Calculated properties

formula; system; theory; remark; transition-state energy relative to the gas-phase reactant [eV]
(CH3)2NNH2* → N(CH3)2* + NH2* on CO/Ru(0001) (CO precoverage = 9.8 nm⁻²); 1.02 nm² surface supercell; optB88-vdW//rev-vdW-DF2; "the same calculation in rev-vdW-DF2 missed its lab check on clean surfaces' barriers; the layer rearranges into a higher form than its reference, and a lower one may exist; any barrier to entering the layer is left out"; -0.45
reaction Ti(CH3CH(CH3)O)4* → Ti(CH3CH(CH3)O)3(CH3C(CH3)O)* + H* on Si-terminated C54-TiSi2(111) precovered with 7.7 Cl per nm²; 1.82 nm² surface supercell; RPBE//rev-vdW-DF2; "the surface itself rearranges; the layer rearranges into a higher form than its reference, and a lower one may exist; may include a further rebuilding of the surface; any barrier to entering the layer is left out"; 3.36